Computed values

With DFT (PBE), we obtain for BaMo6Se2S6 in R-3, rhombohedral a volumetric mass density of 5.71 g/cm³, an E_hull (compound itself excluded from the hull) of 38 meV per atom, a cohesive energy (E_coh) of 5.07 eV/atom and a total DOS at the Fermi energy of 0.82 per eV per atom.

Calculations on CsFe3(SeO3)2F6 in P-3m1, trigonal with r2SCAN+U (remark: the magnetic order is undecided) yield a magnetic moment per atom of 0.28 μB per atom.

Calculations on ThPt3 in Pm-3m, cubic with DFT (PBE) yield an enthalpy of formation of -1.07 eV/atom.

With r2SCAN+U, we obtain for Ni7O8 in Cmmm, orthorhombic an enthalpy of formation of -1.10 eV/atom.

Calculations on LaMn2Ge2 in I4/mmm, tetragonal with r2SCAN meta-GGA yield a calculated band gap Eg of 0.00 eV.

Calculations on ThSn2Se4 in I-42d with r2SCAN+rVV10 yield a magnetic moment per atom of 0.00 μB per atom.

Calculations on K6Co4O11 in C2/m, monoclinic with r2SCAN+U yield a mean atomic volume of 17.6 Å3/atom.

With r2SCAN+U, we obtain for Fe2VO5 in C2/c, monoclinic an E_hull (compound itself excluded from the hull) of 50 meV per atom.

With r2SCAN meta-GGA, we obtain for ordered Ba0.5Sr0.5S2 in P4/nbm, tetragonal a volumetric mass density of 3.79 g/cm³, an E_hull (compound itself excluded from the hull) of 50 meV per atom and a cohesive energy (E_coh) of 4.23 eV/atom.

Calculations on CoMoCl5 in P4/n, tetragonal with r2SCAN+rVV10 yield a magnetic moment per atom of 0.00 μB per atom.

Calculations on defect chalcopyrite CdAl2Se4 with a fit to the RPA's screening (on r2SCAN's bands) yield a screening wave vector of 1.18 Å⁻¹.

With r2SCAN meta-GGA, we obtain for EuCO3 in R3m, rhombohedral an enthalpy of formation of -2.36 eV/atom.

With r2SCAN meta-GGA, we obtain for TlMn3AlO8 in R-3m, rhombohedral a mean atomic volume of 14.5 Å3/atom.

Calculations on Eu2Pt2SiP in P-6m2, hexagonal with DFT (PBE) yield a calculated band gap Eg of 0.00 eV.

With GW (G0W0@r2SCAN), we obtain for Ba5SrO2(CO4)2 in C2 a calculated band gap Eg of 6.12 eV.

With r2SCAN meta-GGA, we obtain for Ce2W9O27 in Pmmm, orthorhombic (remark: the magnetic order is undecided) a magnetic moment per atom of 0.00 μB per atom.